Computed values

HfAl7InLa7O24 (space group Cm)
functional: r²SCANh
theoretical band gap: 1.75 eV

PtTi2N (space group Cmcm), (011) facet
functional: DFT-r2SCAN
remark: perhaps lowered by a distortion
surface formation energy: 1.78 J m-2

InBiO2 (space group R-3m)
functional: r²SCAN+rVV10
mean atomic volume: 16.6 Å³ per atom

NaIn (space group Fd-3m), (111) surface
functional: r²SCAN+rVV10
work function φ: 2.64 eV

orthorhombic perovskite HfSrO3 (space group Pnma), ion: Cu, by: interstitial, directions: 1
functional: HSE06 (on a learned potential's structures, which DFT didn't relax again where its forces were small, with any size correction from that potential's own relaxations, and in HSE06's lattice)
remark: here with no correction for the supercell's size
copper interstitial migration energy along the most favorable pathway (HSE06): 0.888 eV

TeF4 (space group P212121)
functional: DFT-HSE06
theoretical smallest direct gap: 5.88 eV
theoretical Eg (with SOC): 5.71 eV

OsTaZr (space group Imma)
functional: DFT-r2SCAN
net magnetization: 0.00 Bohr magnetons per atom

FeZn2 (space group Cmcm)
functional: DFT-r2SCAN
theoretical density: 7.90 g/cm^3
signed distance to the hull of all other phases (positive above): 6 meV per atom
cohesive energy: 2.55 eV/atom
total DOS at the Fermi energy: 0.31 per eV per atom

chalcopyrite BeSiAs2 (space group I-42d)
functional: DFT-HSE06
theoretical smallest direct gap: 1.66 eV
theoretical Eg (with SOC): 1.54 eV

Sn2Cd2AsP3 (space group C2), neutral cadmium vacancy
functional: r²SCAN+rVV10
remark: unsure
net magnetic moment of the vacancy supercell relative to the pristine supercell: 0.00 Bohr magnetons

Mo3B2 (space group P4/mbm)
functional: DFT-r2SCAN
shear modulus μ: 186 GPa
modulus of elasticity in tension: 467 GPa

ScLuO2 (space group R-3m), (10-11) facet
functional: r²SCAN+rVV10
surface formation energy: 1.50 J m-2

raspite-type WPbO4, (001) facet
functional: DFT-r2SCAN
valence band maximum below the vacuum level: 6.65 eV

AlAu15Ag40 (space group P1)
functional: DFT-PBEsol
mean atomic volume: 16.7 Å³ per atom

Pt2SeS (space group P-4m2)
functional: DFT-r2SCAN
theoretical density: 10.34 g/cm^3
signed distance to the hull of all other phases (positive above): 23 meV per atom
cohesive energy: 4.66 eV/atom

ZrGa2-type Al2Ti
functional: r²SCAN+rVV10
bulk modulus B0: 119 GPa